Formula	Case	Method	Remark	Result
hydroxylated (0001) slab of hexagonal La2O3 (OH coverage: 10.0 nm⁻²)	surface O atom (bonded to 5 La; 3.3 Å below the adsorbate-free surface's top heavy atom) beside the adsorbed product of the step O-AlCl2* + H2O → O-AlCl(OH)* + HCl (earlier: AlCl3 monomer binds at O-H and loses Cl as HCl), adsorbate coverage of 0.83 per nm²	r2SCAN ΔSCF on r2SCAN+rVV10 geometries	its lab check passed, but had no case like this; one of several forms of this termination; the surface is metastable, as it has a lower form; the substrate's O line converged slowly; the product may have lower forms	O 1s BE shift from the substrate line (initial-state part only) -0.30 eV
α-cristobalite SiO2(101) with 4.9 Q³ silanols/nm²	O atom (in C3H9O5Si; bonded to O and Si) of the adsorbed product of the step O-SiMe(OMe)2* + O3 → O-Si(OMe)2(OOOMe)* (earlier: SiMe(OMe)3 binds at O-H and loses OMe as MeOH), adsorbate coverage of 0.61 per nm²	r2SCAN ΔSCF on r2SCAN+rVV10 geometries	its lab check passed, but had no case like this; the product may have lower forms	O 1s BE shift from the substrate line (initial-state part only) 1.14 eV
amorphous ZrO2 on amorphous Al2O3	O atom (bonded to 4 Zr at 2.18 to 2.44 Å; 4.6 Å from the defect's centre; 5.4 Å into the amorphous ZrO2 from the other interface) at an O vacancy (charge +1; spin moment 1 μB; 5.6 Å into the amorphous ZrO2 from the interface) in a stack	PBEsol ΔSCF on HSE06 geometries	atoms' shifts narrowly missed their lab check; one small model of the interface; includes a wider rearrangement of the stack	contribution of initial-state effects to the oxygen 1s XPS shift compared with the same atom without the defect 0.10 eV; ΔE_B^final(O 1s), screening term only, vs. the same atom without the defect -0.01 eV
bare monoclinic HfO2(-111)	surface O atom (bonded to Hf, and to W of the adsorbate; 1.2 Å above the adsorbate-free surface's top heavy atom) beside reacted WCl6 (split into Cl5W (on Hf and O) and Cl (on Hf)), coverage 0.76 per nm²	r2SCAN ΔSCF on r2SCAN+rVV10 geometries	its lab check passed, but had no case like this; other products may be lower	O 1s BE shift from the substrate line (initial-state part only) 1.64 eV